DFT (r2SCAN) gives C1 F2 Sc2 in P-3m1 an electron band mass of 0.63 m_e.

hybrid DFT (HSE06) gives Al1 Hf1 Mg1 O6 Sc1 in R3 (on the lattice of MgAlGaHfO6) (remark: doubtful) an electron band mass of 1.65 m_e.

optB88-vdW gives Cd1 Cs1 Fe1 H6 Rb1 in P3m1 (on the lattice of CsRbMgFeH6) an electron band mass of 1.70 m_e.

DFT (LDA) predicts that LaSH in P-6m2 has an electron band mass of 0.36 m_e.

r2SCAN+rVV10 predicts that Bi1 Br1 Po1 in P3m1 (+1% uniaxial strain along [11-20]) has an electron band mass of 0.13 m_e.

N12 predicts that I2 K1 Tl1 in R-3m (at 2 GPa) has an electron band mass of 0.38 m_e.

rVV10 gives C16H6Cl2N4 in P21/c an electron band mass of 2.30 m_e.

DFT (r2SCAN) predicts that Br1 Cu2 Ga4 I1 S6 in P1 (at 6 GPa) (remark: doubtful) has an electron band mass of 0.30 m_e.

TASK gives Al4 Ge1 S10 Zr1 in Amm2 (+1% biaxial strain in the (100) plane) (remark: doubtful) an electron band mass of 1.22 m_e.

hybrid DFT (HSE06) predicts that orthorhombic PbCl2 (+1.5% shear strain between [010] and [100]) has an electron band mass of 0.91 m_e.

SCAN gives In5Br4I in C2/m (remark: doubtful) an electron band mass of 0.29 m_e.

DFT (r2SCAN) predicts that Hf1 K2 Li2 Te4 in C2/m (remark: doubtful) has an electron band mass of 0.37 m_e.

DFT-PBEsol gives Cd1 Cu2 I4 in I-42m an electron band mass of 0.20 m_e.

r2SCAN+D3(BJ) gives C10H6Te2 in P-1 (-3.6% biaxial strain in the (001) plane, other dimensions held) an electron band mass of 1.45 m_e.

DFT (r2SCAN) gives AuInS2 in P42/m (+1% biaxial strain in the (001) plane, other dimensions held) (remark: doubtful: it relaxed to a cell whose proportions differ from the given one's by over 8%) an electron band mass of 1.93 m_e.

DFT-PBEsol predicts that MgGa2SnN4 in Pmm2 has an electron band mass of 0.11 m_e.

hybrid DFT (HSE06) predicts that Cd1 Se3 Te2 Zn4 in Cm (+0.8% biaxial strain in the (001) plane) has an electron band mass of 0.12 m_e.

rVV10 predicts that C6H16B2Cl4N2 in P-1 has an electron band mass of 1.03 m_e.

vdW-DF-C09 gives C10H12N2O8Se2 in P-1 (remark: doubtful) an electron band mass of 5.74 m_e.

rSCAN predicts that ordered GeSe0.75Te0.25 in Pm (+1.6% uniaxial strain along [010], other dimensions held) (remark: doubtful) has an electron band mass of 0.28 m_e.

TPSS predicts that Cd1 H12 O9 Te1 in R3 (at 3 GPa) (remark: doubtful) has an electron band mass of 1.87 m_e.

DFT-PBEsol predicts that Cd1 Ge1 Rb2 Se4 in C2 has an electron band mass of 0.43 m_e.

PBEsol+D3 predicts that ilmenite-type ZnSiO3 in R-3 (+1% biaxial strain in the (10-10) plane) has an electron band mass of 0.34 m_e.

rVV10 predicts that C6H18Cr2N12 in R-3 (remark: doubtful) has an electron band mass of 5.03 m_e.

DFT (r2SCAN) gives Be1 Hg3 S4 in Amm2 an electron band mass of 0.10 m_e.

GLLB-SC gives 2H-SnS2 in P-3m1 (+2.4% shear strain between [1-100] and [11-20]) an electron band mass of 0.49 m_e.

MVS predicts that Ca1 O6 Ra1 Sb1 Sc1 in F-43m (remark: doubtful) has an electron band mass of 0.58 m_e.

DFT-PBEsol gives CuAgSbO3 in Pc (at 10 GPa) an electron band mass of 1.66 m_e.

DFT-PBEsol predicts that Bi1 Mo1 N3 in Ama2 (+2% uniaxial strain along [100]) has an electron band mass of 0.36 m_e.

MN15-L predicts that Cl4 Cs1 In2 Tl1 in P2/m (remark: doubtful) has an electron band mass of 0.45 m_e.

DFT-PBEsol gives La4 O8 Pt1 in Cmmm (on the lattice of La4NiO8) an electron band mass of 0.55 m_e.

PBEsol+U gives Al1 P1 Se1 Zn1 in R3m an electron band mass of 0.35 m_e.